Calculated properties

| Formula | Symmetry | Case | Theory | Result |
|---|---|---|---|---|
| monoclinic Mn2NbVO7 | Cm | - | DFT-PBE | directionally averaged hole effective mass (harmonic mean) 1.208 m0; largest local spin magnetic moment μ_spin 4.274 Bohr magnetons |
| HfSiC2 | P3m1 | - | GLLB-SC | directionally averaged hole effective mass (harmonic mean) 1.474 m0 |
| monoclinic AlSe | C2/m | two-dimensional structure, 2-layer-thick film | r²SCAN+D3(BJ) | directionally averaged hole effective mass (harmonic mean) 1.199 m0 |
| monoclinic W2SSe3 | C2/m | - | rev-vdW-DF2 | directionally averaged hole effective mass (harmonic mean) 0.883 m0 |
| monoclinic SnSi2GeO8 | C2 | - | DFT-PBEsol | directionally averaged hole effective mass (harmonic mean) 3.400 m0; GH 21.51 GPa; Young's modulus E in the Hill approximation 42.31 GPa; ω_max(Γ) of the simulation cell 1073 cm-1; mixing enthalpy with respect to C2221 SiGeO4 and C2221 SnSiO4 0.734 meV/atom; polycrystalline longitudinal sound velocity 3.537 km/s |
| trigonal HfPt2S6 | P-31m | - | SCAN | directionally averaged hole effective mass (harmonic mean) 0.701 m0 |
| rhombohedral Sc4Zr3O12 | R-3 | - | DFT (LDA) | directionally averaged hole effective mass (harmonic mean) 1.415 m0 |
| tetragonal Bi3SbO4Br4 | I4mm | - | PBE+D3(BJ) | directionally averaged hole effective mass (harmonic mean) 2.822 m0; GH 25.68 GPa; Young's modulus E in the Hill approximation 63.52 GPa; ω_max(Γ) of the simulation cell 482.2 cm-1; mixing enthalpy with respect to P4/nmm BiOBr and P4/nmm SbOBr -6.292 meV/atom; polycrystalline Poisson's ratio ν (Hill average) 0.237 |